Relaxed structures from a DFT study of Al on Ga's site at the Ga core of the 30° Shockley partial in GaAs (F-43m)

They can include metastable forms and reference structures, such as a clean host or a free molecule. Learned potentials proposed many of the starting structures, and made any amorphous part.

The defect in the dipole's cell (AlAs288Ga287), relaxed in r2SCAN:
576
Lattice="21.4436 -19.6645 0.9696 20.3312 19.6645 -0.8532 0 0 16.0337" pbc="T T T"
As 12.495 9.409 -0.361
Ga 28.723 10.223 -0.286
As 17.196 6.133 -0.184
As 24.151 6.121 -0.152
Ga 19.517 6.941 -0.151
Ga 26.457 6.935 -0.206
As 19.489 9.394 -0.164
As 26.426 9.386 -0.209
Ga 14.83 10.217 -0.234
Ga 21.806 10.206 -0.158
As 14.856 12.677 -0.206
Ga 24.115 13.477 -0.15
As 21.913 2.85 -0.072
Ga 17.261 3.682 -0.118
Ga 24.218 3.669 -0.098
As 21.806 12.661 -0.122
Ga 17.188 13.488 -0.132
As 24.138 15.931 -0.075
Ga 22.026 0.398 0.045
As 17.252 15.944 -0.045
Ga 19.583 16.777 -0.019
As 12.97 -0.456 0.142
Ga 15.215 0.414 0.053
Ga 26.861 -2.858 0.236
Ga 12.988 -2.918 0.288
As 31.642 -3.583 0.387
Ga 10.73 -6.306 0.47
Ga 31.621 -6.065 0.493
As 10.758 -3.896 0.477
As 8.392 -7.008 0.596
Ga 6.1 -2.901 0.72
Al 33.994 -2.806 0.859
As 6.14 -0.426 0.86
Ga 3.902 0.443 0.967
As 41.225 -0.424 1.099
Ga 38.935 0.411 1.16
As 4.22 2.886 1.204
As 34.168 -0.37 1.288
Ga 6.581 3.688 1.267
As 6.636 6.146 1.369
Ga 34.488 3.748 1.506
As 34.526 6.19 1.536
Ga 8.982 6.932 1.557
Ga 11.329 10.257 1.617
As 11.427 2.81 1.683
As 32.189 2.998 1.675
As 13.689 6.132 1.721
Ga 29.908 6.995 1.672
As 29.891 9.434 1.694
As 9.583 -0.622 1.764
Ga 13.743 3.676 1.797
Ga 27.68 3.677 1.85
As 27.622 6.133 1.79
Ga 16.018 6.946 1.805
As 16.001 9.402 1.784
As 22.962 9.388 1.842
Ga 18.327 10.213 1.838
Ga 25.271 10.2 1.804
As 25.263 12.652 1.835
As 18.433 2.857 1.91
As 25.382 2.854 1.91
Ga 20.746 3.67 1.92
As 20.68 6.123 1.861
Ga 22.993 6.935 1.853
As 18.34 12.669 1.875
Ga 20.66 13.487 1.893
As 23.219 -0.421 2.047
As 30.046 -0.406 1.954
Ga 25.52 0.402 2.008
As 20.71 15.943 1.977
Ga 23.026 16.774 1.958
As 16.277 -0.415 2.113
Ga 11.766 0.397 2.075
Ga 18.576 0.408 2.069
As 18.73 -16.789 2.209
Ga 21.041 -15.957 2.176
As 21.043 -3.686 2.19
Ga 16.409 -2.868 2.217
Ga 23.356 -2.871 2.191
As 21.106 -13.502 2.251
Ga 16.498 -12.669 2.312
Ga 23.426 -12.684 2.261
As 16.502 -10.219 2.335
As 23.449 -10.227 2.289
Ga 18.811 -9.405 2.291
Ga 25.774 -9.413 2.332
As 18.789 -6.953 2.274
As 25.768 -6.957 2.306
Ga 21.101 -6.138 2.257
As 14.117 -3.704 2.307
As 28.052 -3.678 2.284
Ga 30.372 -2.82 2.317
Ga 14.156 -6.158 2.352
Ga 28.093 -6.134 2.377
Ga 9.557 -3.01 2.408
Ga 32.174 0.659 2.376
As 30.45 -10.257 2.483
Ga 11.876 -9.442 2.467
As 11.862 -6.998 2.496
As 32.794 -6.932 2.534
Ga 7.234 -6.202 2.615
As 7.251 -3.757 2.67
Ga 7.494 0.415 2.747
Ga 35.137 -6.147 2.758
As 35.192 -3.688 2.838
Ga 37.548 -2.89 2.94
As 2.833 -0.425 2.976
Ga 0.549 0.421 3.036
As 37.791 -0.436 3.147
Ga 35.51 0.371 3.248
As 7.796 2.828 3.26
As 35.617 2.859 3.461
Ga 10.17 3.588 3.608
As 10.164 6.073 3.594
Ga 33.379 6.989 3.561
As 12.495 9.407 3.649
Ga 31.083 3.847 3.69
As 31.05 6.262 3.68
Ga 12.493 6.933 3.699
Ga 28.737 10.222 3.719
As 14.927 2.855 3.845
As 28.841 2.86 3.842
As 17.19 6.126 3.826
Ga 26.465 6.946 3.8
As 19.49 9.393 3.844
As 26.432 9.398 3.798
Ga 14.827 10.221 3.776
As 14.847 12.683 3.806
As 21.917 2.853 3.933
Ga 17.254 3.672 3.894
Ga 24.22 3.67 3.908
As 24.159 6.124 3.854
Ga 19.513 6.938 3.858
Ga 21.808 10.209 3.851
As 21.817 12.666 3.885
Ga 17.18 13.488 3.882
Ga 24.131 13.486 3.857
As 24.182 15.946 3.93
Ga 22.061 0.402 4.042
Ga 28.914 0.38 3.979
As 17.236 15.944 3.975
Ga 19.563 16.775 3.995
As 19.767 -0.418 4.063
As 26.628 -0.422 4.056
Ga 15.057 0.41 4.087
As 22.184 -16.782 4.173
Ga 17.578 -15.963 4.231
Ga 24.512 -15.952 4.185
As 17.578 -3.69 4.217
As 24.531 -3.692 4.219
Ga 19.879 -2.869 4.185
As 12.732 -0.435 4.198
As 17.639 -13.504 4.299
As 24.584 -13.497 4.269
Ga 19.949 -12.683 4.264
Ga 26.916 -12.684 4.332
As 19.965 -10.226 4.292
Ga 22.281 -9.41 4.289
As 15.328 -6.964 4.341
As 22.266 -6.956 4.271
Ga 17.631 -6.142 4.279
Ga 24.586 -6.145 4.294
Ga 12.94 -2.884 4.3
Ga 26.849 -2.866 4.252
As 13.05 -10.24 4.438
As 26.95 -10.222 4.351
Ga 15.349 -9.412 4.351
As 29.299 -6.932 4.408
As 31.661 -3.582 4.398
Ga 29.285 -9.405 4.46
Ga 10.671 -6.143 4.487
Ga 31.63 -6.065 4.499
As 10.637 -3.662 4.5
As 8.384 -6.994 4.604
Ga 6.17 -2.902 4.722
As 6.416 -0.438 4.817
Ga 34.044 -2.845 4.853
Ga 4.09 0.417 4.938
Ga 32.256 0.651 4.86
As 41.153 -0.424 5.129
Ga 38.866 0.415 5.203
As 4.249 2.874 5.202
As 34.38 -0.431 5.275
Ga 6.596 3.678 5.261
As 6.647 6.139 5.365
Ga 34.511 3.753 5.485
As 34.535 6.194 5.544
As 32.228 2.976 5.639
Ga 8.987 6.932 5.558
Ga 11.328 10.258 5.625
As 11.385 2.786 5.714
As 13.677 6.114 5.734
Ga 29.903 7.004 5.71
As 29.889 9.441 5.714
Ga 13.723 3.651 5.815
Ga 27.67 3.682 5.828
As 27.617 6.138 5.798
Ga 16.01 6.936 5.814
As 15.998 9.395 5.79
Ga 18.326 10.208 5.845
Ga 25.27 10.196 5.814
As 25.257 12.646 5.85
As 30.244 -0.351 5.948
As 18.439 2.857 5.916
As 25.375 2.854 5.919
Ga 20.75 3.67 5.927
As 20.682 6.122 5.868
Ga 22.994 6.934 5.858
As 22.961 9.386 5.85
As 18.343 12.664 5.879
Ga 20.663 13.486 5.897
Ga 18.594 0.408 6.041
Ga 25.483 0.401 6.047
As 20.718 15.942 5.975
Ga 23.033 16.78 5.952
As 16.302 -0.421 6.06
As 23.193 -0.423 6.075
As 18.716 -16.786 6.221
Ga 21.032 -15.955 6.188
As 21.04 -3.687 6.204
Ga 16.411 -2.873 6.21
Ga 23.351 -2.873 6.204
As 21.101 -13.5 6.261
Ga 16.504 -12.666 6.319
Ga 23.421 -12.676 6.271
As 16.504 -10.217 6.348
As 23.45 -10.22 6.297
Ga 18.812 -9.404 6.302
Ga 25.777 -9.406 6.343
As 18.787 -6.952 6.288
As 25.776 -6.947 6.314
Ga 14.161 -6.162 6.346
Ga 21.099 -6.14 6.269
As 14.119 -3.709 6.285
As 28.076 -3.659 6.288
Ga 30.402 -2.784 6.318
Ga 11.625 0.385 6.272
Ga 11.876 -9.445 6.441
As 11.865 -7.003 6.437
Ga 28.105 -6.12 6.384
As 30.451 -10.257 6.49
As 32.79 -6.931 6.545
Ga 7.228 -6.214 6.634
Ga 9.523 -3.009 6.625
As 7.225 -3.774 6.716
Ga 35.13 -6.147 6.777
As 35.176 -3.688 6.879
As 2.872 -0.417 6.915
Ga 7.351 0.435 6.947
Ga 37.527 -2.878 6.959
Ga 0.582 0.421 6.992
As 37.707 -0.418 7.203
As 9.516 -0.615 7.255
Ga 35.411 0.444 7.335
As 7.758 2.855 7.288
As 35.6 2.902 7.481
Ga 10.148 3.605 7.631
As 10.155 6.084 7.605
Ga 33.371 6.994 7.568
Ga 31.085 3.728 7.676
As 31.07 6.18 7.678
Ga 12.489 6.935 7.708
As 12.494 9.408 7.656
Ga 28.723 10.223 7.731
As 28.813 2.884 7.839
As 17.196 6.133 7.833
Ga 26.457 6.935 7.811
As 26.426 9.386 7.808
Ga 14.83 10.216 7.783
As 14.856 12.676 7.811
Ga 29 0.44 7.912
As 14.948 2.853 7.852
As 21.913 2.85 7.945
Ga 17.261 3.682 7.898
Ga 24.218 3.669 7.919
As 24.151 6.121 7.865
Ga 19.517 6.941 7.866
As 19.489 9.394 7.853
Ga 21.806 10.206 7.859
As 21.806 12.661 7.895
Ga 17.188 13.488 7.885
Ga 24.115 13.477 7.867
As 24.138 15.931 7.942
As 26.7 -0.41 8.033
As 17.252 15.943 7.971
Ga 19.583 16.778 7.998
As 19.724 -0.416 8.081
Ga 15.215 0.414 8.07
Ga 22.026 0.398 8.062
As 22.193 -16.783 8.172
Ga 17.579 -15.958 8.247
Ga 24.521 -15.955 8.182
As 17.561 -3.686 8.228
As 24.541 -3.685 8.225
Ga 19.866 -2.867 8.194
As 12.969 -0.456 8.159
As 17.638 -13.501 8.31
As 24.587 -13.499 8.268
Ga 19.949 -12.682 8.275
Ga 26.921 -12.694 8.334
As 19.969 -10.226 8.301
Ga 22.284 -9.408 8.299
As 22.272 -6.954 8.279
Ga 17.619 -6.139 8.29
Ga 24.592 -6.139 8.301
Ga 12.988 -2.918 8.305
Ga 26.861 -2.858 8.252
As 13.028 -10.221 8.447
As 26.951 -10.23 8.357
Ga 15.337 -9.411 8.361
As 15.312 -6.959 8.352
As 29.294 -6.936 8.417
As 31.643 -3.585 8.411
Ga 29.284 -9.409 8.467
Ga 10.73 -6.306 8.487
Ga 31.623 -6.066 8.511
As 10.758 -3.897 8.493
As 8.392 -7.008 8.613
Ga 6.1 -2.901 8.737
Ga 34 -2.807 8.877
As 6.14 -0.426 8.877
Ga 3.902 0.443 8.984
As 41.225 -0.423 9.116
Ga 38.935 0.412 9.177
As 4.22 2.886 9.221
As 34.163 -0.365 9.296
Ga 6.581 3.688 9.284
As 6.636 6.145 9.386
Ga 34.489 3.747 9.523
As 34.526 6.189 9.553
Ga 8.981 6.931 9.573
Ga 11.328 10.255 9.634
As 11.427 2.81 9.7
As 32.19 2.994 9.692
As 13.689 6.132 9.738
Ga 29.908 6.994 9.689
As 29.891 9.434 9.711
As 9.583 -0.622 9.781
Ga 13.743 3.676 9.814
As 27.622 6.133 9.807
Ga 16.018 6.946 9.822
As 16.001 9.402 9.801
Ga 25.271 10.2 9.821
As 18.433 2.857 9.927
As 25.382 2.854 9.927
Ga 20.746 3.67 9.936
Ga 27.679 3.677 9.866
As 20.68 6.123 9.878
Ga 22.993 6.935 9.869
As 22.962 9.388 9.859
Ga 18.327 10.213 9.855
As 18.34 12.669 9.892
As 25.263 12.652 9.852
Ga 20.66 13.487 9.91
As 30.042 -0.409 9.971
Ga 25.52 0.402 10.025
As 20.71 15.943 9.994
Ga 23.026 16.774 9.975
As 16.278 -0.415 10.13
As 23.219 -0.421 10.064
Ga 11.766 0.396 10.092
Ga 18.576 0.408 10.086
As 18.73 -16.789 10.226
Ga 21.041 -15.957 10.193
As 21.043 -3.686 10.207
Ga 16.409 -2.868 10.233
Ga 23.355 -2.871 10.208
As 21.106 -13.502 10.268
Ga 16.498 -12.669 10.329
Ga 23.426 -12.684 10.278
As 23.449 -10.228 10.306
Ga 18.811 -9.406 10.307
Ga 25.774 -9.414 10.349
As 18.789 -6.953 10.29
As 25.767 -6.957 10.323
Ga 21.101 -6.138 10.274
As 14.117 -3.704 10.324
As 28.052 -3.679 10.3
Ga 30.373 -2.821 10.337
As 16.502 -10.219 10.352
Ga 14.156 -6.158 10.369
Ga 28.093 -6.135 10.394
Ga 9.557 -3.01 10.425
Ga 32.17 0.654 10.393
As 30.449 -10.257 10.5
Ga 11.876 -9.442 10.484
As 11.862 -6.999 10.513
As 32.793 -6.933 10.551
Ga 7.234 -6.202 10.632
As 7.251 -3.757 10.687
Ga 35.135 -6.149 10.773
Ga 7.494 0.415 10.763
As 35.191 -3.692 10.859
Ga 37.547 -2.89 10.954
As 2.833 -0.425 10.993
Ga 0.549 0.42 11.053
As 37.79 -0.436 11.163
Ga 35.508 0.366 11.261
As 7.796 2.828 11.277
As 35.617 2.856 11.477
Ga 10.17 3.588 11.625
As 10.164 6.073 11.611
Ga 33.379 6.988 11.578
Ga 31.083 3.845 11.707
As 31.05 6.26 11.697
Ga 12.493 6.933 11.716
As 12.494 9.407 11.666
Ga 28.736 10.222 11.736
As 17.19 6.126 11.843
Ga 26.465 6.946 11.817
As 26.432 9.398 11.814
Ga 14.827 10.221 11.793
As 14.847 12.683 11.822
As 14.927 2.854 11.862
As 28.841 2.86 11.858
Ga 17.254 3.672 11.911
Ga 24.22 3.669 11.925
As 24.159 6.123 11.871
Ga 19.513 6.938 11.875
As 19.49 9.393 11.861
Ga 21.808 10.209 11.868
As 21.817 12.666 11.901
Ga 17.18 13.489 11.899
Ga 24.131 13.486 11.874
As 24.182 15.946 11.947
Ga 28.913 0.379 11.996
As 21.917 2.853 11.95
As 17.234 15.944 11.992
Ga 19.562 16.775 12.012
As 19.767 -0.418 12.08
As 26.627 -0.423 12.073
Ga 15.057 0.41 12.104
Ga 22.061 0.402 12.059
As 22.184 -16.783 12.19
Ga 17.578 -15.964 12.248
Ga 24.512 -15.952 12.202
As 17.577 -3.69 12.234
As 24.53 -3.692 12.236
Ga 19.879 -2.869 12.202
As 12.733 -0.435 12.215
As 17.639 -13.505 12.316
As 24.584 -13.497 12.286
Ga 19.949 -12.684 12.281
Ga 26.915 -12.684 12.349
As 19.965 -10.227 12.309
Ga 22.281 -9.411 12.306
As 22.265 -6.956 12.287
Ga 17.631 -6.142 12.296
Ga 24.586 -6.145 12.311
Ga 12.94 -2.885 12.317
Ga 26.847 -2.867 12.268
As 26.95 -10.223 12.368
Ga 15.349 -9.412 12.368
As 15.328 -6.964 12.358
As 29.298 -6.933 12.425
As 31.66 -3.583 12.415
As 13.049 -10.241 12.455
Ga 29.284 -9.406 12.477
Ga 10.671 -6.143 12.504
Ga 31.629 -6.066 12.516
As 10.637 -3.662 12.517
As 8.384 -6.994 12.621
Ga 6.17 -2.902 12.739
As 6.416 -0.438 12.834
Ga 34.043 -2.846 12.87
Ga 32.256 0.647 12.877
Ga 4.09 0.417 12.955
As 41.153 -0.425 13.146
Ga 38.865 0.415 13.22
As 4.249 2.874 13.219
As 34.381 -0.432 13.293
Ga 6.596 3.678 13.277
As 6.647 6.139 13.382
Ga 34.51 3.751 13.502
As 34.534 6.192 13.561
Ga 8.987 6.932 13.575
Ga 11.328 10.258 13.642
As 11.385 2.786 13.731
As 32.228 2.973 13.655
Ga 29.903 7.004 13.727
As 29.889 9.441 13.731
Ga 13.723 3.651 13.832
Ga 27.67 3.682 13.845
As 13.677 6.114 13.751
As 27.617 6.138 13.815
Ga 16.01 6.936 13.83
As 15.998 9.395 13.807
Ga 25.27 10.196 13.83
As 18.439 2.857 13.933
As 25.375 2.854 13.936
Ga 20.75 3.67 13.943
As 20.682 6.122 13.885
Ga 22.994 6.934 13.874
As 22.961 9.386 13.867
Ga 18.325 10.208 13.862
As 25.257 12.646 13.866
As 18.343 12.664 13.896
Ga 20.663 13.486 13.913
As 30.243 -0.352 13.965
As 20.718 15.942 13.991
Ga 23.033 16.78 13.968
As 16.302 -0.421 14.077
As 23.192 -0.424 14.092
Ga 18.594 0.408 14.058
Ga 25.483 0.401 14.064
As 18.715 -16.787 14.238
Ga 21.031 -15.955 14.205
As 21.04 -3.687 14.222
Ga 16.411 -2.873 14.227
Ga 23.351 -2.873 14.221
As 21.101 -13.5 14.278
Ga 16.503 -12.667 14.335
Ga 23.42 -12.676 14.288
As 23.45 -10.221 14.314
Ga 18.811 -9.405 14.319
As 18.787 -6.953 14.305
As 25.775 -6.948 14.331
Ga 21.099 -6.14 14.286
As 14.119 -3.709 14.302
As 28.072 -3.66 14.303
Ga 30.396 -2.786 14.332
Ga 11.626 0.385 14.289
As 16.503 -10.217 14.365
Ga 25.776 -9.406 14.36
Ga 14.161 -6.162 14.363
Ga 28.104 -6.121 14.4
As 30.451 -10.257 14.506
Ga 11.876 -9.445 14.458
As 11.865 -7.003 14.454
As 32.79 -6.931 14.562
Ga 9.523 -3.009 14.642
Ga 7.228 -6.214 14.651
As 7.225 -3.774 14.732
Ga 35.131 -6.148 14.792
As 35.173 -3.69 14.899
As 2.871 -0.417 14.931
Ga 37.525 -2.879 14.975
Ga 0.581 0.421 15.009
Ga 7.351 0.435 14.964
As 37.705 -0.419 15.219
As 9.516 -0.615 15.272
As 7.758 2.855 15.305
Ga 35.409 0.444 15.356
As 35.599 2.902 15.498
Ga 10.148 3.606 15.648
As 10.155 6.084 15.622
Ga 33.371 6.994 15.584
Ga 31.085 3.728 15.692
As 31.07 6.18 15.694
Ga 12.489 6.936 15.725
Ga 29.001 0.44 15.93
As 14.948 2.853 15.869
As 28.813 2.884 15.856
As 26.7 -0.41 16.05
As 19.724 -0.416 16.098
As 22.192 -16.783 16.189
Ga 24.521 -15.955 16.199
As 17.561 -3.685 16.245
As 24.541 -3.685 16.242
Ga 19.866 -2.867 16.211
Ga 17.578 -15.959 16.264
As 17.638 -13.501 16.327
As 24.587 -13.499 16.285
Ga 19.949 -12.682 16.292
As 19.969 -10.226 16.318
Ga 22.284 -9.409 16.316
As 22.272 -6.954 16.296
Ga 17.619 -6.139 16.307
Ga 24.592 -6.139 16.318
Ga 26.921 -12.694 16.35
As 26.951 -10.23 16.374
Ga 15.337 -9.411 16.377
As 15.312 -6.959 16.369
As 29.294 -6.936 16.434
As 13.028 -10.221 16.463
Ga 29.284 -9.41 16.484
